Calculated properties

Compound, Symmetry, Method, Density of electronic states g(E) within roughly 0.2 eV on either side of the Fermi level [states/eV per atom]
Al₄NP₂As, "Pmm2, No. 25", PBEsol, 0.039
Y₂OsNiGe₄, "Amm2, No. 38", vdW-DF2, 0.612
ZrNiSi₃, "Cmmm, No. 65", TASK, 0.173
HfPtTe4, C2/m, r2SCAN+D3(BJ), 0.261